hybrid DFT (HSE06) run on HfO2 (Pca21), C on O's site next to Ta on Hf's site, charge 0, spin 1/2, on the O site with 3 Hf at a mean 2.10 Å, about C1 symmetry, nucleus: Hf with 6 O at 2.04 to 2.27 Å and 1 C at 2.24 Å, 2.24 Å from the atom with the most spin (remark: hardly checked against measurements for such a metal; this charge is never the stable one; the electron may be partly the host's own; the isotropic part lacks core polarization) finished: ¹⁷⁷Hf A-tensor eigenvalue of smallest magnitude = -9.82 MHz, principal component of A(¹⁷⁷Hf) with the second-largest magnitude = -12.2 MHz, ¹⁷⁷Hf principal hyperfine coupling constant (largest in magnitude) = -12.6 MHz
hybrid DFT (HSE06) run on HfSiO4 (I41/amd), Y on Hf's site, charge 0, spin 1/2, about C1 symmetry, nucleus: Hf with 8 O at 2.04 to 2.29 Å, 2.11 Å from the atom with the most spin (remark: the defect's images may have set the spin's place; the isotropic part lacks core polarization) finished: ¹⁷⁷Hf A-tensor eigenvalue of smallest magnitude = -17.1 MHz, principal component of A(¹⁷⁷Hf) with the second-largest magnitude = -17.8 MHz, ¹⁷⁷Hf principal hyperfine coupling constant (largest in magnitude) = -19.5 MHz
hybrid DFT (HSE06) run on ZrHfO4 (Pc, no. 7), H_{i}-W_{Hf} complex, polar orthorhombic phase, Hf and Zr in alternate (001) planes, charge +1, spin 1, about C1 symmetry, nucleus: Hf with 7 O at 2.04 to 2.26 Å, 3.48 Å from the atom with the most spin (remark: hardly checked against measurements for such a metal; the isotropic part lacks core polarization) finished: ¹⁷⁷Hf A-tensor eigenvalue of smallest magnitude = 6.10 MHz, principal component of A(¹⁷⁷Hf) with the second-largest magnitude = 6.40 MHz, ¹⁷⁷Hf principal hyperfine coupling constant (largest in magnitude) = 7.30 MHz